{"formula": "TiSnSe4", "sg": "C2/m", "case": "+2.4% biaxial strain in the (100) plane, other dimensions held", "xc": "rVV10", "remark": "without LO-TO splitting", "highest Γ-point phonon frequency [cm^-1]": 239}
{"formula": "Ga2SbSe", "sg": "R-3m", "xc": "PET-OMat-S (machine-learned potential)", "remark": "without LO-TO splitting", "highest Γ-point phonon frequency [cm^-1]": 147}
{"formula": "Ge6S2SeTe3", "sg": "C2/m", "xc": "PET-MAD-S 1.6 (machine-learned potential)", "remark": "without LO-TO splitting", "highest Γ-point phonon frequency [cm^-1]": 175}
{"formula": "CGa₂O", "sg": "I4̄2d", "xc": "GGA-PBEsol", "remark": "without LO-TO splitting", "highest Γ-point phonon frequency [cm^-1]": 759}
{"formula": "Ag2Ga2SeSTe2", "sg": "C2", "case": "-0.5% biaxial strain in the (001) plane", "xc": "HSE", "remark": "without LO-TO splitting", "highest Γ-point phonon frequency [cm^-1]": 325}
{"formula": "BCaO₃", "sg": "P1", "xc": "GGA-PBEsol", "remark": "without LO-TO splitting", "highest Γ-point phonon frequency [cm^-1]": 1425}
{"formula": "CsS₂Sc", "sg": "P6₃/mmc", "case": "uniaxial strain ε = -4.5% along [11̄00]", "xc": "LDA", "remark": "without LO-TO splitting", "highest Γ-point phonon frequency [cm^-1]": 386}
{"formula": "HBr phase III", "sg": "Cmc21", "case": "at 1 GPa", "xc": "r2SCAN+D3(BJ)", "remark": "without LO-TO splitting", "highest Γ-point phonon frequency [cm^-1]": 2245}
{"formula": "Pt₂S₂SeTeTl₄", "sg": "Cm", "case": "keeping the Cs₄Pt₂S₂TeSe lattice", "xc": "GGA-PBEsol", "remark": "without LO-TO splitting", "highest Γ-point phonon frequency [cm^-1]": 294}
{"formula": "CdCN2", "sg": "R-3m", "case": "-0.5% biaxial strain in the (0001) plane", "xc": "r²SCAN", "remark": "without LO-TO splitting", "highest Γ-point phonon frequency [cm^-1]": 2047}
{"formula": "FHO", "sg": "P2₁2₁2₁", "case": "P = 1 GPa", "xc": "HSE06+D3", "remark": "without LO-TO splitting", "highest Γ-point phonon frequency [cm^-1]": 3449}
{"formula": "O₅SeTi₆", "sg": "P6̄2m", "case": "-2% biaxial strain parallel to (101̄0)", "xc": "GGA-PBEsol", "remark": "without LO-TO splitting", "highest Γ-point phonon frequency [cm^-1]": 525}